Simulation summary

| Compound | Method | Formation enthalpy [eV/atom] | expt. |
|---|---|---|---|
| cubic perovskite CsPbCl<sub>3</sub> | r2SCAN meta-GGA | -1.77 | - |
| infinite-layer LaNiO<sub>2</sub> | BLYP | -2.26 | - |
| tetragonal AgGaS<sub>2</sub> | RPBE | -0.48 | formation enthalpy = -302.8 kJ/mol, or -0.7846 eV/atom (298 K, EMF) |
| zircon GdVO<sub>4</sub> | revPBE | -2.88 | - |